Calculations on the transition state of the gas-phase ligand exchange Ru(C2H5)Cp(CO)2 + Al(CH3)2Cl → RuCpCl(CO)2 + Al(C2H5)(CH3)2 (reaction path with spin multiplicity 1) with ωB97X-D3(BJ) yield a d(Ru–C) of the breaking bond of 3.00 Å, an order of the breaking ruthenium-carbon bond from Mayer analysis of 0.16, a d(Al–Cl) of the breaking bond of 2.27 Å, an order of the breaking aluminum-chlorine bond from Mayer analysis of 0.69, an interatomic distance R(Ru-Cl) of the incipient bond of 3.00 Å and a Mayer bond order of the forming Ru-Cl bond of 0.27. Calculations on the gas-phase silylation Ru(CH3)Cp(CO)2 + SiH4 → Ru(SiH3)Cp(CO)2 + CH4 with ωB97X-D3(BJ) yield a d(Ru-C) for the reacting bond of reactant 1 of 2.12 Å, a Mayer bond order of the reacting Ru-C bond in the first reactant of 0.94, a Hirshfeld partial charge on the Ru atom of the first reactant of 0.33 e, a H–Si bond length (reacting bond, second reactant) of 1.48 Å and a MBO of the reacting H–Si bond in reactant 2 of 0.96. With ωB97X-D3(BJ), we obtain for the transition state of the gas-phase silylation Ru(EtCp)(dmpd) + SiH4 → Ru(EtCp)(SiH3) + Hdmpd (singlet path; Hdmpd: 2,4-dimethyl-1,3-pentadiene, dmpd: 2,4-dimethylpentadienyl) a d(Ru–C) of the breaking bond of 2.07 Å, an order of the breaking ruthenium-carbon bond from Mayer analysis of 1.82, a d(H–Si) of the breaking bond of 2.29 Å, an order of the breaking hydrogen-silicon bond from Mayer analysis of 0.10, an interatomic distance R(Ru-Si) of the incipient bond of 2.35 Å and a Mayer bond order of the forming Ru-Si bond of 0.90. Calculations on gaseous Ru(CO)(PMe3)⁺ (doublet, cation of: carbonyl(trimethylphosphine)ruthenium) with ωB97X-D3(BJ) yield a Ru–C interatomic distance (central atom to ligand) of 1.823 Å, a distance between Ru and P of 2.226 Å and an angle between the Ru–C and Ru–P bonds of 87 degrees.